| compound | symmetry | method | remark | relative energy vs. the Pm polymorph [meV/atom] |
|---|---|---|---|---|
| cubic K2TaNbO6 | Fm-3m | MS2 | doubtful: it includes the strain energy of another functional's geometry | 2.30 |
| orthorhombic Na2TaNbO6 | Pmm2 | PBE | doubtful: it includes the strain energy of another functional's geometry | 0.79 |
| cubic RhCo | Pm-3m | PET-OMat-S (machine-learned potential) | - | 101.3 |
| wurtzite SiGe | P6_3mc | GFN1-xTB (tight binding) | - | 26.51 |
| rhombohedral TaNbCN | R3m | LDA | doubtful: it includes the strain energy of another functional's geometry | -25.88 |
| Zr2N2O | Pnma | PBE | doubtful: it includes the strain energy of another functional's geometry | -25.13 |
| Cd4SeTe3 | Cm | bond-order (force field) | - | 1.39 |